DFT results

When Ga4AsPSb2 in P-1 is calculated with PBEsol, the volume is 20 Å3/atom. When a Ni4TiP2(001) slab in P42/mnm (7.0 Å film) is calculated with PBEsol, the surface formation energy is 2.2 J/m^2. When YGa5Al in P4/mmm is calculated with HSE06, the electronic density of states near the Fermi level (within about 0.4 eV) is 0.333 states/eV per atom. When Zr2TiHfO2 in Pm is calculated with HISS+SOC, the computed bandgap is 0.0 eV. When a neutral Sb vacancy (site 3 of 3) in GaAl5As3Sb3 in Pm (24-atom cell) is calculated with LDA (remark: doubtful), the total spin moment m_s of the cell is 0.469 μ_B and the maximum site-projected spin moment is 0.117 μ_B. When a ZnLiKO2(110) slab in C2/m (9.4 Å film) is calculated with PBEsol+U, the computed lowest direct bandgap is 1.855 eV. We ran r²SCAN on a (0001) slab of Ru3Nb (about 9 Å thick, with Co for the outermost Ru) and found that its computed bandgap is 0.0 eV. We ran HISS on a NiPdGe2(010) slab in P21/m (7.0 Å film) and found that its electronic density of states near the Fermi level (within about 0.2 eV) is 0.285 states/eV per atom.